Simulation summary

## surface reaction cyclo[C(CH(CH3)2)CHCHC(CH3)(O)CHCH](a) → cyclo[C(CH(CH3)2)CHCC(CH3)(O)CHCH](a) + H(a) on the Ru(10-15) facet
optB88-vdW//rev-vdW-DF2 results
remark: the same calculation in rev-vdW-DF2 missed its lab check
activation barrier relative to the adsorbed reactant: 0.76 eV

## decomposition of surface-bound MoOF4 to surface-bound MoOF3 and fluorine adatom on Mo(111)
rev-vdW-DF2 results
remark: this method missed its lab check; it probably has a faster way to split
activation barrier relative to the adsorbed reactant: 0.07 eV
Ea,app (from the gas-phase reactant): -4.60 eV